Calculations on GaSb with LDA yield a lattice constant a of 6.056 Å, a density of 5.726 g/cm³, a mean distance to the nearest neighbour of 2.622 Å and a shortest distance between two atoms of 2.622 Å. As measured, it has a = 6.12 Å (zincblende, 293 K) and a density of 5.619 g/cm³ (single crystal, 293 K).
Calculations on LaYAl$_4$ (F$\bar{4}$3m, No. 216) with GGA-PBE yield a lattice constant a of 8.022 Å.
With r2SCAN+D3(BJ), we obtain for the AlSb(110) surface (slab thickness = 8.8 Å) a calculated smallest direct gap of 1.561 eV. In the lab, bulk AlSb (F-43m) shows a smallest direct gap of 2.3 eV (300 K).
With r²SCAN, we obtain for Mg$_3$Tm (Pm$\bar{3}$m, No. 221) a net moment of 0.39 μB/atom.
With HSE, we obtain for HfGe$_5$N$_4$O$_6$ (Cm, No. 8) a calculated band gap of 2.72 eV.
Calculations on NaInO2 (R-3m) with GGA-PBEsol yield a lattice constant a of 3.245 Å and a lattice constant c of 16.39 Å. As measured, it has a = 3.235, c = 16.35 Å (CsCl2I type).
With GGA-PBEsol, we obtain for ordered Si$_{0.5}$Ge$_{1.5}$N$_2$O (P1, No. 1) a shear modulus (Hill average) of 67.70 GPa, a Young's modulus (Hill average) of 162.3 GPa, a highest zone-centre vibration of the computed cell of 978.8 cm⁻¹, an energy of mixing from Ge2N2O and Si2N2O in the Cmc21 structure of 1.439 meV/atom, a Poisson's ratio (Hill average) of 0.199 and a longitudinal speed of sound in a polycrystal of 6.586 km/s.
With GGA-PBE, we obtain for a (001)-oriented surface of naquite (FeSi) (slab thickness = 6.7 Å) (remark: doubtful) a surface energy of 2.37 J/m2.
Calculations on the (010) surface of Ga3Al2As4Sb (Imm2) (8.3 Å film) with GGA-PBEsol (remark: doubtful: it includes the strain energy of another functional's geometry) yield a surface energy of 0.69 J/m2.
With GGA-PBE, we obtain for Pt on a lattice site in bcc Fe (substitution level 1/32) a density of states within about 0.4 eV of the Fermi level of 0.910 states/eV per atom, a spin polarisation near the Fermi level of 21.77 %, a net spin moment of the cell of 71.34 μB and a largest spin moment on one atom of 2.392 μB.
With GGA-PBE, we obtain for the (001) surface of AgAs2CuMg2 (P-4m2) (slab thickness = 13.3 Å) a density of states within about 0.2 eV of the Fermi level of 0.093 states/eV per atom.
Calculations on the (11-20) surface of wurtzite AlN (P63mc) (9.4 Å film) with r²SCAN yield an ionization energy of 6.07 eV. Experimentally, AlN (P63mc) has an ionisation energy of 9.5 eV (air-exposed epitaxial film, unchanged after sputter and anneal, synchrotron ARUPS).
Calculations on Al substituting for Mn in Cr2MnO4 (I41/amd) (1 in 4) with GGA-PBEsol yield a lattice constant a of 5.858 Å, a lattice constant c of 8.321 Å, a mean distance from the doped site to its 4 nearest neighbours of 1.823 Å and a change in volume per atom of -1.724 %.
With PBEsol+D3, we obtain for LaAsTe (Pnma) (remark: doubtful: it includes the strain energy of another functional's geometry) an energy of formation of -1.33 eV/atom.
With r2SCAN+D3(BJ)-ATM, we obtain for Si substituting for N in Zr$_3$N$_4$ (I4$_1$/amd, No. 141) (substitution level 1/16) (remark: doubtful) a substitution energy of 5.16 eV.
Calculations on Si substituting for Sb in a sheet of BiSbSeTe$_2$ (substitution level 1/4) with GGA-PBEsol yield a lattice constant a of 4.174 Å, a lattice constant b of 7.251 Å, a height between the outermost atoms of 7.175 Å, a mean distance from the doped site to its 6 nearest neighbours of 2.733 Å and a change in area per atom of -1.164 %.
With GGA-PBEsol, we obtain for neutral H at an interstitial site in YSc$_2$N$_3$ (P$\bar{3}$m1, No. 164) (periodic cell with 24 atoms) a largest shift of a host atom of 0.100 Å.
With GGA-PBEsol, we obtain for a neutral vacant Ge site (site 1 of 3) in SnSi$_3$CGe$_3$ (R3m, No. 160) (32-atom supercell, referenced to the pure elements) (remark: doubtful: it includes the strain energy of another functional's geometry) a defect formation energy of 2.83 eV.
Calculations on a freestanding sheet of ordered SnS$_{1.5}$Se$_{0.5}$ (Pmc2$_1$, No. 26) (1 ML) with PBE0@PBE (remark: doubtful) yield an electron affinity of 4.62 eV.
With LDA, we obtain for a neutral vacant Sn site in ilmenite CdSnO$_3$ (40-atom supercell, referenced to the pure elements) a defect formation energy of 11.47 eV.
Calculations on NbCu (P6$_3$/mmc, No. 194) with RPBE (remark: doubtful: it includes the strain energy of another functional's geometry) yield an energy of formation of 0.63 eV/atom.
With SevenNet-l3i5 (machine-learned potential), we obtain for a neutral K vacancy (15-fold site) in K5Te3 (I4/m) (32-atom cell, K-rich) a defect formation energy of 1.74 eV.
Calculations on the (11-20) surface of BaTiNi2Sb2 (R3m) (4.3 Å film) with GGA-PBEsol yield an electron affinity of 3.17 eV.
Calculations on a neutral vacant Se site in a sheet of PtSSe (36-atom supercell, referenced to the pure elements) with SevenNet-0 (machine-learned potential) yield a defect formation energy of 0.28 eV.
Calculations on a neutral vacant O site (site 2 of 3) in ordered Ba$_{0.5}$Sr$_{0.5}$NbO$_3$ (P4/mmm, No. 123) (30-atom supercell, referenced to the pure elements) with GGA-PBE yield a defect formation energy of 5.97 eV.
With GGA-PBEsol, we obtain for the TiTaC$_2$(11$\bar{2}$0) surface (R$\bar{3}$m, No. 166) (slab thickness = 4.6 Å) a density of states within about 0.2 eV of the Fermi level of 0.548 states/eV per atom.
With r²SCAN, we obtain for the IrNiCuAl$_3$(110) surface (P4mm, No. 99) (slab thickness = 6.3 Å) (remark: doubtful: it includes the strain energy of another functional's geometry) a surface energy of 1.73 J/m2.
Calculations on a sheet of CrSiTe3 (R-3) (1 layer) with rev-vdW-DF2 yield an ionization energy of 5.13 eV.
With GGA-PBEsol, we obtain for the (10-10) surface of CrPtTe4 (P-3m1) (3.4 Å film) a mean distance to the nearest neighbour of 2.625 Å, a distance between the film's outermost nuclei of 1.876 Å and a shortest distance between two atoms of 2.599 Å.
Calculations on ordered PbS$_{0.2}$Se$_{0.4}$Te$_{0.4}$ (R3m, No. 160) with PET-MAD-S 1.6 (machine-learned potential) yield a bulk modulus of 45 GPa.
Calculations on a neutral vacant Hf site in a sheet of Hf$_2$ZrS$_6$ (36-atom supercell, referenced to the pure elements) with PET-OMat-S (machine-learned potential) (remark: doubtful: the cell's symmetry or starting geometry may have kept it from a lower structure) yield a defect formation energy of 9.14 eV.
Calculations on a (110) surface slab of InAs (film thickness ~9 Å) with HSE06@PBE yield a calculated smallest direct gap of 1.367 eV.